First-principles data

Formula  Symmetry  Functional  Remark  ΔH_mix relative to Hf₂TiN (Immm) and Hf₂ZrN (Immm) [meV/atom]
Hf₄ZrTiN₂  #12  mBEEF  doubtful: it includes the strain energy of another functional's geometry  16.61